Computed values

formula; case; theory; remark; standard deviation over atoms of the initial-state Zn 1s shift [eV]; lowest initial-state Zn 1s binding-energy shift (relative to their mean) [eV]; highest initial-state Zn 1s binding-energy shift (relative to their mean) [eV]
amorphous Ga-Zn-O with Ga:Zn = 1:2; 48 Zn atoms, sample 6, generated by quenching, no defect introduced; DFT-r2SCAN; "not checked against measurements; a learned potential made the glass"; 0.34; -0.56; 0.82